First-principles data

According to LDA, a SrTiO<sub>3</sub>/CaTiO<sub>3</sub> superlattice (perovskite structure, (111) orientation) (2 and 2 cation planes in turn, stress-free) (remark: not checked against measurements) has a total energy relative to the perovskite end members (0.5 SrTiO<sub>3</sub> + 0.5 CaTiO<sub>3</sub>) of 66.4 meV per formula unit.